Formula  System  Functional  Remark  Result
polar orthorhombic (Pca21) ZrO2 with Ga on 6.25% of the cation sites and compensating vacancies on 1.56% of the O sites  clamped to the polar phase's (111) plane at 0% biaxial strain, in its own lowest orientation, one quasi-random Zr30Ga2O63 cell  DFT (LDA)  not checked against measurements  calculated electronic band gap (counting any defect levels) 3.6 eV
tetragonal (P42/nmc) ZrO2 co-doped with La on 6.25% and Sc on 6.25% of the cation sites, with compensating vacancies on 3.12% of the O sites  zero external stress, random alloy modelled by one Zr28La2Sc2O62 SQS  DFT-PBEsol  not checked against measurements; the tetragonal cell is distorted, and is tetragonal only on average  calculated electronic band gap (counting any defect levels) 3.8 eV
rock salt Zn0.67Mg0.33O with Ca on 8.33% of the cation sites  stress-free, one quasi-random Zn28Mg16Ca4O48 cell  DFT (LDA)  the same calculation in HSE06 missed its lab check  calculated electronic band gap (counting any defect levels) 2.0 eV
a bilayer of SnSSe (S-Sn-Se from the bottom) on SnSSe (Se-Sn-S from the bottom) in AcB AcB stacking  sites lettered from the bottom, anions in capitals  DFT (LDA)  not checked against measurements  calculated electronic band gap 0.8 eV
lanthanum-doped Hf0.5Zr0.5O2, antipolar orthorhombic phase (Pbca), 12.5% of cation sites doped, 3.12% of oxygen sites vacant as compensation  in-plane lattice fixed to the polar phase's (111) plane at 0% biaxial strain, most stable orientation of this phase, one Hf14Zr14La4O62 special quasirandom structure  HSE06 on r2SCAN+rVV10 geometries  not checked against measurements  calculated electronic band gap (counting any defect levels) 5.3 eV
HfO2:(Y,Mo) in the polar Pca2₁ phase, on 6.25% and 3.12% of cation sites respectively  zero external stress, one special quasi-random Hf29Y2MoO64 cell, domain-wall-free switching with interchange of the spacer and polar layers  HSE06 on r2SCAN+rVV10 geometries  another path to the same state is lower  calculated electronic band gap (at the transition state) 3.6 eV
α-PbO2-type TiO2 with 2 Zn for Ti and 4 Sb for Ti in 12 formula units  lowest arrangement found, stress-free, space group P1  HSE06 on r2SCAN+rVV10 geometries  not checked against measurements; the α-PbO2-type cell's phonons weren't tested  calculated electronic band gap 4.0 eV
perovskite CaTiO3 with 1 Ca replaced by Sr and 1 Ti by Hf in a supercell of 8 formula units  one SQS realization, zero-stress geometry, s.g. P1  DFT (LDA)  not checked against measurements  calculated electronic band gap 2.4 eV